| compound | symmetry | method | site moments (Hf) [μB] | site moments (Mn) [μB] | site moments (B) [μB] |
|---|---|---|---|---|---|
| tetragonal Fe5MnHf2B2 | P4/mbm, no. 127 | r2SCAN meta-GGA | -0.31 | 3.26 | -0.14 |